tetragonal AlAu2Pd2 [No. 139]; WC (remark: doubtful: it includes the strain energy of another functional's geometry); energy of formation -0.51 eV/atom
tetragonal Sn2Zr [No. 141]; MS-PBEl (remark: doubtful: it includes the strain energy of another functional's geometry); energy of formation -0.41 eV/atom
In7AlN4P4 [P3m1]; DFT (PBEsol); energy of formation -0.02 eV/atom
Li2PbGeSe4 [I-42m]; DFT (r2SCAN); energy of formation -0.85 eV/atom
MgHg3TeSe3 [Cm]; rMS-RPBEl (remark: doubtful: it includes the strain energy of another functional's geometry); energy of formation -0.40 eV/atom
monoclinic Zn4AuCdBa2 [No. 6]; DFT (r2SCAN); energy of formation -0.28 eV/atom
trigonal Al2CdGeO6 [No. 164]; DFT (LDA) (remark: doubtful: it includes the strain energy of another functional's geometry); energy of formation -2.31 eV/atom
hexagonal CdTe (cadmium telluride) [No. 181]; DFT (r2SCAN); energy of formation -0.47 eV/atom; vs observed: CdTe (zincblende, F-43m): formation enthalpy -100.8 kJ/mol, or -0.5224 eV/atom (300 K)
SeO2 [P42/mnm]; RPA@r2SCAN (remark: doubtful: it includes the strain energy of another functional's geometry); energy of formation -0.17 eV/atom; vs observed: SeO2 (P42/mbc): formation enthalpy -56.33 kcal/mol, or -0.8142 eV/atom (298 K)
cubic PZO; MACE-MPA-0 (machine-learned potential); energy of formation -2.54 eV/atom
tetragonal BiCoSr2O6 [No. 87]; DFT (r2SCAN) (remark: doubtful); energy of formation -1.98 eV/atom
trigonal Sn3Ta2S2Se8 [No. 156]; hybrid DFT (HSE06) (remark: doubtful: it includes the strain energy of another functional's geometry); energy of formation -0.55 eV/atom